First-principles data

CoIr in C2/m, monoclinic, 193Ir Mössbauer resonance by DFT (r2SCAN) → isomer shift against Ir metal (Ir) 0.69 mm/s
Mg$_{8}$RuIr$_{2}$ in Immm, orthorhombic, 193Ir Mössbauer resonance by DFT (r2SCAN) → isomer shift against Ir metal (Ir) 1.10 mm/s
HfIr$_{2}$Pd in P4/mmm, tetragonal, 193Ir Mössbauer resonance by DFT (r2SCAN) → isomer shift against Ir metal (Ir) 0.50 mm/s
IrAg$_{2}$Ga$_{8}$ in C2/m, monoclinic, 193Ir Mössbauer resonance by DFT (r2SCAN) → isomer shift against Ir metal (Ir) 0.13 mm/s
IrAg2TlCl6 in #148, 193Ir Mössbauer spectroscopy by r²SCAN+rVV10 → isomer shift against Ir metal (Ir) -1.90 mm/s
YAlIrO$_{6}$ in P-31c, trigonal, 193Ir Mössbauer resonance by DFT (r2SCAN) → isomer shift against Ir metal (Ir) 0.86 mm/s
ScIr$_{4}$Al$_{3}$ in P4/mmm, tetragonal, 193Ir Mössbauer resonance by DFT (r2SCAN) → isomer shift against Ir metal (Ir) -0.28 mm/s
Co5Ir in Amm2, 193Ir Mössbauer spectrum by DFT (r2SCAN) → isomer shift against Ir metal (Ir) 1.06 mm/s